Simulation summary

Task: estimate the rev-vdW-DF2 on r2SCAN+rVV10 geometries result for the reaction Si-Si + HCl → Si-Cl + H-Si of one molecule with one Si-Si bond in amorphous Si$_{44}$O$_{66}$ cell representing SiOₓ at x = 1.5 (at one 2.38 Å Si–Si bond selected for a low-lying TS, attacked centre linked to 3 O and 1 Si, leaving centre to 2 O and 2 Si with its back bonds at 108°, 108° and 115° to that bond) (remark: not checked against measurements; the glass is a bond-switching model).
Answer: pre-reaction complex (PRC) formation energy from the free gas molecule and the empty glass host -0.35 eV

Q: What does r2SCAN on r2SCAN+rVV10 geometries give for the reaction Ge-Ge + HF → Ge-F + H-Ge of one molecule with one Ge-Ge bond in a-GeSe (at one 2.59 Å Ge–Ge bond selected for a low-lying TS, attacked centre linked to 2 Se and 1 Ge, leaving centre to 3 Se and 1 Ge with its back bonds at 107°, 116° and 122° to that bond) (remark: not checked against measurements; a learned potential made the glass)?
A: The pre-reaction complex (PRC) formation energy from the free gas molecule and the empty glass host is 0.00 eV.

Task: estimate the rev-vdW-DF2 on r2SCAN+rVV10 geometries result for the reaction Si-H + H2 → Si-H + H2 of one molecule with one Si-H bond in amorphous Si$_{46}$N$_{32}$C$_{26}$H$_{28}$ (SiCN:H, [H] = 21 at.%) (one typical site, r(Si–H) = 1.46 Å, CN of attacked Si = 1 H + 3 N, CN of leaving H = 1 Si) (remark: not checked against measurements; the glass is a bond-switching model; this glass's gap and easiest reactions may be those of defects).
Answer: pre-reaction complex (PRC) formation energy from the free gas molecule and the empty glass host 0.14 eV

Q: What does r2SCAN+rVV10 give for the reaction Si-CH3 + CH3OH → Si-OCH3 + CH4 of one molecule with one Si-CH3 bond in OSG network (SiCOH) of composition Si$_{30}$C$_{10}$O$_{55}$H$_{30}$ with a third as many CH3 groups as silicon atoms (at one 1.84 Å Si–C linkage selected for a low-energy saddle point, target Si bonded to 3 O and 1 C, leaving C to 3 H and 1 Si, with Si–C–X angles of 110°, 111° and 112°) (remark: not checked against measurements; the glass is a bond-switching model)?
A: The pre-reaction complex (PRC) formation energy from the free gas molecule and the empty glass host is -0.55 eV.

Task: estimate the PBE0-D3(BJ) on r2SCAN+rVV10 geometries result for the reaction Si-N + CH3OH → Si-OCH3 + H-N of one molecule with one Si-N bond in amorphous SiOCN (hydrogen content 11 at.%, cell composition Si$_{40}$O$_{40}$N$_{18}$C$_{10}$H$_{14}$) (single bond of length 1.74 Å chosen for a low saddle-point energy, nearest neighbours 1 O and 3 N for the attacked Si and 3 Si for the leaving N, angles to the bond at the latter 110° and 115°) (remark: not checked against measurements; the glass is a bond-switching model).
Answer: pre-reaction complex (PRC) formation energy from the free gas molecule and the empty glass host -0.78 eV

Task: estimate the rev-vdW-DF2 on r2SCAN+rVV10 geometries result for the reaction La-O + NH3 → La-NH2 + H-O of one molecule with one La-O bond in a-La$_2$Si$_2$O$_7$ (reaction at one typical 2.43 Å bond, where the attacked La has 8 O ligands and the departing O binds 1 Si and 2 La at 108° and 157° to that bond) (remark: not checked against measurements; a learned potential made the glass; other bonds change too; the search is unsure in glasses with a metal; includes a lasting rearrangement of the glass).
Answer: pre-reaction complex (PRC) formation energy from the free gas molecule and the empty glass host 0.97 eV